HISS predicts that Pt4Ni3Sn (I4/mmm, #139) (ferromagnetically ordered) has a total magnetic moment per atom of 0.55 Bohr magnetons per atom. r²SCAN predicts that CrCo4Al3 (P4/mmm) has a total magnetic moment per atom of 0.45 Bohr magnetons per atom.